DFT results

| formula | space group | case | method | remark | result |
|---|---|---|---|---|---|
| surface reaction SiN(C(CH$_{3}$)(NCH$_{3}$))(CH$_{3}$)(ads) → Me-amd(ads) + Si(ads) on Cu(111) | - | Me-amd: N,N'-dimethylacetamidinate | harmonic transition-state theory on RPBE//rev-vdW-DF2 | - | log10 of the forward rate coefficient in s⁻¹ at 200 °C 1.7; log10 of the forward rate coefficient in s⁻¹ at 300 °C 3.6; log10 of the forward rate coefficient in s⁻¹ at 400 °C 4.9; log10 k$_{b}$ (s⁻¹ per site, unit coverages) at 300 °C 10.6 |
| an intermediate of the gas-phase ligand exchange MoF5 + AlCl3 → MoClF4 + AlCl2F | - | doublet, with both the old and the new bonds | ωB97X-V | - | sum of Hirshfeld atomic charges Σq over the fragment from reactant 1 0.06 e; net unpaired spin population on the atoms from the first reactant 0.97 |
| amorphous InGaZnO4 (cooled at 3 K/ps) | - | O atom (bonded to 2 In, 1 Ga and 1 Zn; 3.57 Å from the defect) at an O vacancy holding two H (charge +2; as one H on metal and a hydroxyl; the missing O was bonded to 1 In, 1 Ga and 1 Zn; nearest metals In at 2.0 Å, Ga at 2.0 Å, Zn at 2.5 Å, Zn at 2.9 Å and Ga at 2.9 Å) | r²SCAN | such values missed their lab check; a learned potential made the glass; the sign means little, as η is near 1 | ¹⁷O quadrupolar coupling constant C_Q -2.22 MHz; EFG asymmetry parameter η 0.90 |
| a-In-Ga-O (cation ratio In:Ga = 1:2) | - | Ga atom (bonded to 4 O; 3.39 Å from the defect) at interstitial H (charge +1; as a hydroxyl; nearest metals Ga at 2.3 Å, In at 2.5 Å, In at 2.5 Å, Ga at 2.7 Å and Ga at 2.9 Å) | HSE06 on r2SCAN geometries | such values missed their lab check; a learned potential made the glass | ⁷¹Ga NMR quadrupolar coupling parameter C_Q 23.8 MHz |
| ZnO(0001) (wurtzite, hydroxylated, 5.6 bridging OH/nm²) | - | S atom (in C2H5S; bonded to C, and to Zn of the surface; accepting an H bond from O) of reacted EtSH (split into C2H5S (on Zn) and H (on O)), surface coverage 0.92 nm⁻² | PBEsol ΔSCF on r2SCAN+rVV10 geometries | not checked against measurements; the slab has an unscreened polarization field; other products may be lower | S 2p3/2 XPS chemical shift with respect to gaseous ethanethiol (S bonded to H and C) -4.07 eV |
| 2H-MoSe2 (P63/mmc) with Ta on 12.5% of the Mo sites (2.0×10²¹ cm⁻³) | - | bulk layered crystal, periodic array of neutral dopants, at the undoped r2SCAN+rVV10 lattice, no spin-orbit coupling | TASK on r2SCAN+rVV10 geometries | the same calculation in HSE06 missed its lab check; the sampled k-points may miss some valleys | hole effective mass from the plasma frequency 0.979 m_0; unscreened plasma frequency 1.69 eV |
| the aqueous cleavage of the Si-N bond of Si(OSiH3)3-NHSiH3 (a cluster model of silicon oxynitride) by HF2⁻ | - | 3 further explicit waters, etchant at 1 mol/L, associative path | r2SCAN-D4/SMD//B3LYP-D4 | this method missed its lab check; the change with temperature is unreliable; ωB97M-V's Si-N barriers are far below those from measured etch rates | log10(k$_{Eyring}$/s⁻¹) per bond at 80 °C with 1 mol/L etchant 5.2 |
| the reaction CH2CCCHCH2CHC* → CCHCH2CHC* + CH2C* on Ir(111) | - | - | harmonic transition-state theory on RPBE//rev-vdW-DF2 | - | log10 of the forward rate coefficient in s⁻¹ at 200 °C 5.3; log10 of the forward rate coefficient in s⁻¹ at 300 °C 6.7; log10 of the forward rate coefficient in s⁻¹ at 400 °C 7.7; log10 k$_{b}$ (s⁻¹ per site, unit coverages) at 300 °C -2.5 |
| amorphous oxide with a metal composition of In:Ga:Zn = 5:1:6 | - | O atom (of those within 4 Å) whose 1s level changes most at an O vacancy (charge +2) | r2SCAN with a full core hole | such values missed their lab check; a learned potential made the glass; some sites aren't minima in HSE06; some sites include a lasting rearrangement of the glass | spectral centre of mass of the O K-edge absorption (528 to 548 eV, 1 eV smearing, calibrated using the measured peak of ZnO, maximum among 16 sites) 538.88 eV; O K-edge centroid scatter (1σ, 16 sites) 0.27 eV; chemical shift of the O K-edge NEXAFS onset from the same atom's defect-free value, mean across 16 sites -0.41 eV; chemical shift of the O K absorption edge onset relative to the same atom with no defect (bottom of the range over 16 sites) -1.15 eV; O K-edge absorption onset shift relative to the same atom without the defect, maximum over 16 sites 0.06 eV; O K-edge onset shift std. dev. (1σ, 16 sites) 0.34 eV |
| MoF4 adsorbed on Mo(110) | - | - | rev-vdW-DF2 | this method missed its lab check | binding energy to the surface (negative if bound) -4.34 eV; formation energy referenced to solid Mo and gas-phase HF and H$_{2}$ -3.97 eV |
| C | Fd-3m | F on C's site | r²SCAN | this charge state isn't settled | shortest F–C bond length, q = -2 1.32 Å; off-center distance of the F dopant, charge state -2 0.50 Å |
| the gas-phase reaction BMe2Et → BHMe2 + C2H4 | - | - | transition-state theory on r2SCAN-D4//ωB97M-V | not checked against measurements; the saddle lies below the separated products | log10 k∞ (s⁻¹) at 200 °C -3.8; log10 k∞ (s⁻¹) at 300 °C -0.9; log10 k∞ (s⁻¹) at 400 °C 1.0 |
| monoclinic HfO$_{2}$ | P2$_{1}$/c | (N$_{\mathrm{O}}$–N$_{\mathrm{O}}$) defect complex, charge +3, spin 1/2, on the O site with 3 Hf at a mean 2.08 Å and the O site with 3 Hf at a mean 2.08 Å, about C1 symmetry, nucleus: Hf with 6 O at 2.03 to 2.23 Å and 1 N at 2.46 Å, 2.46 Å from the atom with the most spin | PBEsol on HSE06 geometries | - | Voronoi spin population of the atom 0.024 electrons |
| the gas-phase addition MoOCl4 + H2O → Mo(OH)2Cl4 | - | - | transition-state theory with Eckart tunneling on CCSD(T)//ωB97X-D3(BJ) | not checked against measurements; may be far slower at low pressure; its basis overbinds saddles with such heavy atoms, so the barrier is probably too low | log10 of the high-pressure-limit rate constant (cm³ molecule⁻¹ s⁻¹) at 100 °C -31.3; log10 of the high-pressure-limit rate constant (cm³ molecule⁻¹ s⁻¹) at 200 °C -27.6; log10 of the high-pressure-limit rate constant (cm³ molecule⁻¹ s⁻¹) at 300 °C -25.1; log10 of the high-pressure-limit rate constant (cm³ molecule⁻¹ s⁻¹) at 400 °C -23.3 |
| amorphous SiO2 | - | one H2O molecule, at one cell's lowest site, centred 2.94 Å from the nearest atom of the undisturbed glass, closest contact H to O 2.23 Å | PBE0-D3(BJ) on r2SCAN+rVV10 geometries | not checked against measurements; a learned potential made the glass | solution energy (relative to the free gas, negative if bound) -0.49 eV |
| gas-phase reaction Ru(tmm)(CO)2 + HOSiH2OSiH2OH → RuH(OSiH2OSiH2OH)(tmm)(CO)2 | - | second reactant: a molecular model of a pair of neighbouring silanols; surface modeled: silica; tmm: trimethylenemethane | r2SCAN-D4//ωB97X-D3(BJ) | not checked against measurements; the saddle lies below the product; a proton relay through the neighboring OH wasn't searched, and can be far lower | ΔH‡ (298 K, singlet path, vs. separated reactants) 51.9 kJ mol⁻¹ |
| atomic Cl adsorbed on bare tetragonal SrTiO3(001), SrO-ended | - | coverage of 0.83 nm⁻² | ωB97M-V//r2SCAN+rVV10 | not checked against measurements; the real surface's reconstruction is left out | ΔE$_{ads}$ (negative means binding) -2.07 eV; adsorption energy using one-half the total energy of free Cl$_{2}$ as the zero -0.82 eV |
| amorphous oxide with a metal composition of In:Ga:Zn = 1:2:1 | - | Zn atom (neighbours O at 1.92, 2.01, 2.05 and 2.14 Å; nearest metal Ga at 2.82 Å; 1.84 Å from the defect) at an O vacancy (charge +1; the missing O was bonded to 1 In and 2 Zn; nearest metals Zn at 1.8 Å, In at 1.8 Å, Zn at 1.9 Å, Ga at 3.5 Å and Ga at 3.7 Å) | HSE06 on r2SCAN geometries | a learned potential made the glass; this form is never the stable one in HSE06 | site-projected s spin magnetisation (PAW sphere) 0.012 electrons; p component of the local spin magnetization in the PAW sphere 0.012 electrons; d contribution to the atomic spin moment inside the PAW sphere 0.009 electrons |
| amorphous oxide with a metal composition of In:Ga:Zn = 2:1:3 | - | Zn atom (neighbours O at 1.93, 1.93, 1.98 and 2.01 Å; nearest metal Zn at 2.84 Å; 4.86 Å from the defect) at an O vacancy (charge +1; the missing O was bonded to 1 In and 2 Zn; nearest metals In at 1.4 Å, Zn at 2.5 Å, Zn at 2.8 Å, In at 3.0 Å and Zn at 3.2 Å) | HSE06 on r2SCAN geometries | not checked against measurements; a learned potential made the glass; the isotropic part lacks core polarization; this form is never the stable one in HSE06 | ⁶⁷Zn Fermi contact coupling constant 17.8 MHz; principal ⁶⁷Zn hyperfine coupling constant of smallest magnitude 16.4 MHz; ⁶⁷Zn hyperfine coupling A$_{yy}$ (intermediate-magnitude principal value) 16.5 MHz; ⁶⁷Zn hyperfine principal value (largest in magnitude) 20.4 MHz |
| SiO2 on Si(001) under 1.5% biaxial tension | - | O atom (bonded to 2 Si at 1.61 to 1.62 Å with an angle of 156°; 3.7 Å from the defect's centre; 2.1 Å into the amorphous SiO2 from the interface) at a Si dangling bond (backed by three Si) (charge 0; spin moment 1 μB; 0.9 Å into the Si from the interface) in a stack | PBEsol ΔSCF on HSE06 geometries | atoms' shifts narrowly missed their lab check; one small model of the interface | O 1s chemical shift due to initial-state effects, relative to the same atom in the defect-free system 0.02 eV; final-state component of the O 1s CLS vs. the same atom in the defect-free cell -0.02 eV |
| reaction AlH(N(CH3)2)2* → AlH(N(CH3)2)* + N(CH3)2* on Al-terminated Al3Ta(110) | - | - | rev-vdW-DF2 | - | length of the breaking Al-N bond in the transition state 2.74 Å; imaginary frequency of the transition state (magnitude, rigid slab) 184 cm-1; Q$_{ads}$^TS (Bader, net) -1.09 e; ΔZPE‡ (forward) -0.04 eV |
| H⁺ dissociation from aqueous [MoO$_{2}$(C$_{3}$H$_{2}$O$_{4}$)(OH)(H$_{2}$O)]⁻ to form [MoO$_{3}$(C$_{3}$H$_{2}$O$_{4}$)(H$_{2}$O)]²⁻ | - | ligand, in any protonation state: malonate | PBE0-D3(BJ)/SMD//B3LYP-D4 with 12 explicit outer waters | the same calculation in ωB97M-V/SMD missed its lab check; the method's mean absolute error on like measurements is 2.2 log units | acid ionization constant (pK_a) at 25 °C -0.4 |
| amorphous oxide with a metal composition of In:Ga:Zn = 1:1:4 | - | O atom (bonded to 1 In, 1 Ga and 2 Zn; 3.09 Å from the defect) at an O vacancy (charge 0; the missing O was bonded to 1 In and 3 Zn; nearest metals Zn at 1.5 Å, Zn at 1.7 Å, In at 1.9 Å, Zn at 2.5 Å and Zn at 3.6 Å) | r²SCAN | not checked against measurements; a learned potential made the glass; with the core hole its sign may differ | initial-state oxygen 1s core-electron binding energy minus its mean value in the film without defects -0.05 eV; defect-induced initial-state shift in the O 1s binding energy of the same atom 0.01 eV |
| gaseous WFCl | - | name: chlorofluorotungsten | PBE0-D3(BJ)//ωB97X-D3(BJ) | the singlet is spin-contaminated, so the true gap is probably about twice this; a ground state's spin is unsure | E(singlet) − E(triplet) 0.24 eV |